DFT results

As2SSe2 (R-3m), -0.75% biaxial strain in the (0001) plane
functional: v2-sregTM
theoretical band gap: 0.53 eV
experiment: unstrained As2SSe2 (amorphous): optical gap = 1.62 eV (298 K, glass; edge at 15% transmission, 0.178 cm thick (absorption about 8 cm-1), optical transmission)

LiSeS7 (Cm)
functional: vdW-DF3-opt2
formation energy: -0.26 eV/atom

2H-SnS2, -1.6% biaxial strain in the (10-10) plane
functional: BEEF-vdW
energy relative to the unstrained cell: 2.836 meV/atom
mean in-plane stress, positive in tension: -1.103 GPa

beta-CoAl, +3% shear strain between [001] and [110]
functional: PBEsol+DMFT
theoretical band gap: 0.00 eV
experiment: unstrained CoAl (Pm-3m): band gap = 0 eV (metallic, no gap)

Bi2O2Se (I4/mmm), +1% biaxial strain in the (100) plane
functional: PBEsol
energy relative to the unstrained cell: 1.618 meV/atom
mean in-plane stress, positive in tension: 1.405 GPa

Hf4SnPbAs6 (I-42m)
functional: PBEsol
volume: 20.0 Å³/atom

brownmillerite Ba2In2O5, +1% biaxial strain in the (001) plane
functional: r2SCAN+D3(BJ)-ATM
mean electronic relative permittivity: 4.172
long-wavelength refractive index (mean over directions): 2.042

CaAuCuGe2 (I-4m2)
functional: r²SCAN
lowest optical phonon at the zone centre (negative if imaginary): 28.59 cm⁻¹

SrSe3 (P-42_1m), on the lattice of SrS3
functional: HSE06
mean distance to the nearest neighbour: 2.539 Å
mean distance from the Se site to its first shell of neighbours: 2.351 Å

ZrScRu2Co4C2 (I4/mmm)
functional: HISS
remark: doubtful
energy of mixing from ScRuCo2C and ZrRuCo2C in the P4/mmm structure: -94.21 meV/atom

BaScSn (P4/nmm)
functional: HISS
density of states within about 0.2 eV of the Fermi level: 0.864 states/eV per atom

TaRuNiZn (F-43m)
functional: HISS
volume: 13.7 Å³/atom